isolated Co adatom on strained Cu(110) (in-plane ε$_{xx}$ = ε$_{yy}$ = −1.5%); transition-state theory on r2SCAN+rVV10 (remark: not checked against measurements); site-to-site jump frequency per path along the second-easiest direction at 25 °C 2.5e-12 s⁻¹; site-to-site jump frequency per path along the second-easiest direction at 100 °C 1.9e-07 s⁻¹; site-to-site jump frequency per path along the second-easiest direction at 250 °C 0.068 s⁻¹; site-to-site jump frequency per path along the second-easiest direction at 400 °C 82 s⁻¹
a single Hf adatom on W(211); transition-state theory on PBEsol (remark: the same calculation in r2SCAN+rVV10 missed its lab check on barriers); site-to-site jump frequency per path along the second-easiest direction at 25 °C 7.6e-37 s⁻¹; site-to-site jump frequency per path along the second-easiest direction at 100 °C 4.5e-27 s⁻¹; site-to-site jump frequency per path along the second-easiest direction at 250 °C 6.1e-16 s⁻¹; site-to-site jump frequency per path along the second-easiest direction at 400 °C 9.1e-10 s⁻¹
isolated Hf adatom on the bare AlN(10$\bar{1}$0) surface; transition-state theory on r2SCAN+rVV10 (remark: this method missed its lab check on barriers; the adatom is metastable, as it's lower once it enters or rearranges the surface; assumes that the spin changes freely along the path); site-to-site jump frequency per path along the second-easiest direction at 25 °C 2.1e-43 s⁻¹; site-to-site jump frequency per path along the second-easiest direction at 100 °C 3.6e-32 s⁻¹; site-to-site jump frequency per path along the second-easiest direction at 250 °C 2.4e-19 s⁻¹; site-to-site jump frequency per path along the second-easiest direction at 400 °C 3e-12 s⁻¹
O/β-Mo$_2$N(001) (single adatom, clean surface); transition-state theory on rev-vdW-DF2 (remark: the same calculation in r2SCAN+rVV10 missed its lab check on barriers); site-to-site jump frequency per path along the second-easiest direction at 25 °C 13000 s⁻¹; site-to-site jump frequency per path along the second-easiest direction at 100 °C 760000 s⁻¹; site-to-site jump frequency per path along the second-easiest direction at 250 °C 8.2e+07 s⁻¹; site-to-site jump frequency per path along the second-easiest direction at 400 °C 1.1e+09 s⁻¹
a single Sb adatom on bare NiSi(010), in the setting Pnma, whose b is the shortest axis; transition-state theory on rev-vdW-DF2 with r2SCAN+rVV10's prefactor (remark: the same calculation in r2SCAN+rVV10 missed its lab check on barriers; probably depends on the cell's size; the thin slab distorts; the surface is metastable, as it has a lower form); site-to-site jump frequency per path along the second-easiest direction at 25 °C 43 s⁻¹; site-to-site jump frequency per path along the second-easiest direction at 100 °C 6300 s⁻¹; site-to-site jump frequency per path along the second-easiest direction at 250 °C 1.9e+06 s⁻¹; site-to-site jump frequency per path along the second-easiest direction at 400 °C 4.4e+07 s⁻¹
Ag_1 on Mo(100); transition-state theory on PBEsol (remark: the same calculation in r2SCAN+rVV10 missed its lab check on barriers; a lower route may have been missed); site-to-site jump frequency per path along the second-easiest direction at 25 °C 2500 s⁻¹; site-to-site jump frequency per path along the second-easiest direction at 100 °C 150000 s⁻¹; site-to-site jump frequency per path along the second-easiest direction at 250 °C 1.7e+07 s⁻¹; site-to-site jump frequency per path along the second-easiest direction at 400 °C 2.3e+08 s⁻¹
single sodium adatom on the germanium (100)-(2×1) surface with one hydrogen atom bonded to every dimer atom; transition-state theory on rev-vdW-DF2 with r2SCAN+rVV10's prefactor (remark: the same calculation in r2SCAN+rVV10 missed its lab check on barriers; it lies within the top layers, so is no ordinary adatom); site-to-site jump frequency per path along the second-easiest direction at 25 °C 3.3e+06 s⁻¹; site-to-site jump frequency per path along the second-easiest direction at 100 °C 4.2e+07 s⁻¹; site-to-site jump frequency per path along the second-easiest direction at 250 °C 7.7e+08 s⁻¹; site-to-site jump frequency per path along the second-easiest direction at 400 °C 3.8e+09 s⁻¹
isolated S adatom on the bare InP(110) surface; transition-state theory on r2SCAN+rVV10 (remark: this method missed its lab check on barriers; probably depends on the cell's size); site-to-site jump frequency per path along the second-easiest direction at 25 °C 0.00030 s⁻¹; site-to-site jump frequency per path along the second-easiest direction at 100 °C 0.52 s⁻¹; site-to-site jump frequency per path along the second-easiest direction at 250 °C 2600 s⁻¹; site-to-site jump frequency per path along the second-easiest direction at 400 °C 290000 s⁻¹
In/Si(100)-p(2×2) (single adatom, clean surface with buckled dimers); transition-state theory on rev-vdW-DF2 with r2SCAN+rVV10's prefactor (remark: the same calculation in r2SCAN+rVV10 missed its lab check on barriers; the search for paths was incomplete); site-to-site jump frequency per path along the second-easiest direction at 25 °C 1.1e+07 s⁻¹; site-to-site jump frequency per path along the second-easiest direction at 100 °C 1.3e+08 s⁻¹; site-to-site jump frequency per path along the second-easiest direction at 250 °C 2.2e+09 s⁻¹; site-to-site jump frequency per path along the second-easiest direction at 400 °C 1.1e+10 s⁻¹
isolated Zn adatom on the bare NiAl(110) surface; transition-state theory on r2SCAN+rVV10 (remark: this method missed its lab check on barriers; a lower route may have been missed); site-to-site jump frequency per path along the second-easiest direction at 25 °C 3500 s⁻¹; site-to-site jump frequency per path along the second-easiest direction at 100 °C 220000 s⁻¹; site-to-site jump frequency per path along the second-easiest direction at 250 °C 2.4e+07 s⁻¹; site-to-site jump frequency per path along the second-easiest direction at 400 °C 3.2e+08 s⁻¹
C_1 on Al(110); transition-state theory on RPBE (remark: the same calculation in r2SCAN+rVV10 missed its lab check on barriers; the prefactor is assumed, and may be tenfold off); site-to-site jump frequency per path along the second-easiest direction at 25 °C 170 s⁻¹; site-to-site jump frequency per path along the second-easiest direction at 100 °C 28000 s⁻¹; site-to-site jump frequency per path along the second-easiest direction at 250 °C 1e+07 s⁻¹; site-to-site jump frequency per path along the second-easiest direction at 400 °C 2.9e+08 s⁻¹
a single Ni adatom on Ag(110); transition-state theory on PBEsol with r2SCAN+rVV10's prefactor (remark: the same calculation in r2SCAN+rVV10 missed its lab check on barriers; the adatom is metastable, as it's lower once it enters or rearranges the surface); site-to-site jump frequency per path along the second-easiest direction at 25 °C 1.7e-15 s⁻¹; site-to-site jump frequency per path along the second-easiest direction at 100 °C 5.3e-10 s⁻¹; site-to-site jump frequency per path along the second-easiest direction at 250 °C 0.00094 s⁻¹; site-to-site jump frequency per path along the second-easiest direction at 400 °C 2.8 s⁻¹
a single Ge adatom on Rh(110); transition-state theory on r2SCAN+rVV10 with PBEsol's prefactor (remark: this method missed its lab check on barriers; the slab's magnetism may be an artefact); site-to-site jump frequency per path along the second-easiest direction at 25 °C 1.5e-08 s⁻¹; site-to-site jump frequency per path along the second-easiest direction at 100 °C 0.00017 s⁻¹; site-to-site jump frequency per path along the second-easiest direction at 250 °C 6.9 s⁻¹; site-to-site jump frequency per path along the second-easiest direction at 400 °C 2500 s⁻¹
Au_1 on Ru(10$\bar{1}$0); transition-state theory on r2SCAN+rVV10 with PBEsol's prefactor (remark: this method missed its lab check on barriers; the slab's magnetism may be an artefact); site-to-site jump frequency per path along the second-easiest direction at 25 °C 10 s⁻¹; site-to-site jump frequency per path along the second-easiest direction at 100 °C 1800 s⁻¹; site-to-site jump frequency per path along the second-easiest direction at 250 °C 660000 s⁻¹; site-to-site jump frequency per path along the second-easiest direction at 400 °C 1.8e+07 s⁻¹
a single Mn adatom on bare cubic TaN(100), distorted; transition-state theory on rev-vdW-DF2 (remark: the same calculation in r2SCAN+rVV10 missed its lab check on barriers; a soft, vacancy-free slab, unlike the real crystal; the prefactor is assumed, and may be tenfold off); site-to-site jump frequency per path along the second-easiest direction at 25 °C 91000 s⁻¹; site-to-site jump frequency per path along the second-easiest direction at 100 °C 2.8e+06 s⁻¹; site-to-site jump frequency per path along the second-easiest direction at 250 °C 1.4e+08 s⁻¹; site-to-site jump frequency per path along the second-easiest direction at 400 °C 1.2e+09 s⁻¹